At the r2SCAN+rVV10 level, a neutral molybdenum vacancy (V_{Mo}) (site 1 of 4) in ordered MoSe0.5Te1.5 (P3m1, trigonal) (36-site supercell, all Δμ = 0 relative to the elemental phases) (remark: doubtful: it includes the strain energy of another functional's geometry) shows a defect formation enthalpy ΔHf of 3.83 eV.

According to PBE+D3(BJ), a neutral nitrogen interstitial (N_{i}) in fcc aluminum (27-site supercell, all Δμ = 0 relative to the elemental phases) (remark: doubtful: it includes the strain energy of another functional's geometry) has a defect formation enthalpy ΔHf of -1.13 eV.

At the PET-OMat-S (machine-learned potential) level, a neutral antimony-on-aluminum antisite defect (Sb_{Al}) in ordered In0.5Al0.5Sb (Pmn2_1, orthorhombic) (32-site supercell, all Δμ = 0 relative to the elemental phases) shows a defect formation enthalpy ΔHf of 1.30 eV.

According to PBEsol, a neutral Ti vacancy (next to 3 C and 3 N) in Hf2Ti2CN3 (R3m) (32-atom cell, from the pure elements) has a defect formation enthalpy ΔHf of 5.69 eV.

According to PBEsol, a neutral gallium vacancy (V_{Ga}) in B1 Bi2 Ga1 (P3m1, trigonal) (36-site supercell, all Δμ = 0 relative to the elemental phases) (remark: doubtful: it includes the strain energy of another functional's geometry) has a defect formation enthalpy ΔHf of -0.40 eV.

At the PBE+D3(BJ) level, a neutral mercury vacancy (V_{Hg}) in montroydite (mercury(II) oxide) (32-atom cell, Hg-rich growth conditions) shows a defect formation enthalpy ΔHf of 2.35 eV.

At the PBE level, a neutral Ni vacancy in NiHfO3 (R-3) (40-atom cell, from the pure elements) shows a defect formation enthalpy ΔHf of 2.02 eV.

According to MS2, a neutral germanium vacancy (V_{Ge}) in Ge1 Ru1 S1 (Pmn2_1, orthorhombic) (24-site supercell, all Δμ = 0 relative to the elemental phases) (remark: doubtful: it includes the strain energy of another functional's geometry) has a defect formation enthalpy ΔHf of 3.47 eV.

At the PBE level, a neutral mercury vacancy (V_{Hg}) (site 2 of 3) in Cd3 Hg3 Se2 Te4 (P3m1, trigonal) (36-site supercell, all Δμ = 0 relative to the elemental phases) (remark: doubtful) shows a defect formation enthalpy ΔHf of 1.99 eV.

According to r2SCAN, a neutral P vacancy in In4NPAs2 (R3m) (32-atom cell, from the pure elements) has a defect formation enthalpy ΔHf of 2.25 eV.

According to LAK, a neutral hafnium-on-zirconium antisite defect (Hf_{Zr}) in ordered Hf0.75Zr0.25O2 (I-42m, tetragonal) (48-site supercell, all Δμ = 0 relative to the elemental phases) (remark: doubtful: it includes the strain energy of another functional's geometry) has a defect formation enthalpy ΔHf of -0.34 eV.

According to optB88-vdW, a neutral nitrogen vacancy (V_{N}) in a sheet of boron nitride (biaxially strained in plane by +1.6%, supercell of 32 atoms, nitrogen-rich) (remark: doubtful: it includes the strain energy of another functional's geometry) has a defect formation enthalpy ΔHf of 8.45 eV.

At the PBE level, a neutral Sr-on-Mg antisite in Sr2MgMoO6 (I4/m) (40-atom cell, from the pure elements) (remark: doubtful) shows a defect formation enthalpy ΔHf of 2.35 eV.

According to PBEsol, a neutral O vacancy (next to 1 Ru and 2 Ti) in TiRuO4 (P-421m) (24-atom cell, from the pure elements) has a defect formation enthalpy ΔHf of 3.15 eV.

According to PBE, a neutral Al vacancy (site 3 of 3) in Ga4Al3Sb7 (Cm) (42-atom cell, from the pure elements) (remark: doubtful: it includes the strain energy of another functional's geometry) has a defect formation enthalpy ΔHf of 1.90 eV.

At the SevenNet-l3i5 (machine-learned potential) level, a neutral sulfur vacancy (V_{S}) in β-Zr2N2S (40-site supercell, all Δμ = 0 relative to the elemental phases) shows a defect formation enthalpy ΔHf of 3.32 eV.

At the PBE level, a neutral aluminum-on-tantalum antisite defect (Al_{Ta}) in Al2 Ta1 Ti1 (Pmmm, orthorhombic) (32-site supercell, all Δμ = 0 relative to the elemental phases) (remark: doubtful: it includes the strain energy of another functional's geometry) shows a defect formation enthalpy ΔHf of -0.26 eV.

According to PET-OMat-S (machine-learned potential), a neutral cesium vacancy (V_{Cs}) in C2 Cs2 Pt1 (P-3m1, trigonal) (30-site supercell, all Δμ = 0 relative to the elemental phases) has a defect formation enthalpy ΔHf of 0.93 eV.

According to r2SCAN, a neutral titanium vacancy (V_{Ti}) (5-fold site) in titanium dioxide(B) (36-atom cell, O-rich growth conditions) (remark: doubtful: it includes the strain energy of another functional's geometry) has a defect formation enthalpy ΔHf of 4.54 eV.

According to PBE, a neutral Ti vacancy in Ba2PbTiO6 (P4mm) (40-atom cell, from the pure elements) has a defect formation enthalpy ΔHf of 14.45 eV.

At the PBE+D3 level, a neutral phosphorus interstitial (P_{i}) in CuPt-ordered InP0.5As0.5 (28-site supercell, all Δμ = 0 relative to the elemental phases) (remark: doubtful: it includes the strain energy of another functional's geometry) shows a defect formation enthalpy ΔHf of 2.98 eV.

At the rev-vdW-DF2 level, a neutral bismuth vacancy (V_{Bi}) (next to 6 S) in ordered BiSbS1.5Te1.5 (Cm, monoclinic) (30-site supercell, all Δμ = 0 relative to the elemental phases) shows a defect formation enthalpy ΔHf of 2.57 eV.

According to PBEsol, a neutral In vacancy (6-fold site) in Ni3In2S2 (R-3m) (28-atom cell, from the pure elements) (remark: doubtful: it includes the strain energy of another functional's geometry) has a defect formation enthalpy ΔHf of 1.73 eV.

According to LDA, a neutral Mo vacancy in WMoSTe3 (P3m1) (24-atom cell, from the pure elements) (remark: doubtful: it includes the strain energy of another functional's geometry) has a defect formation enthalpy ΔHf of 2.97 eV.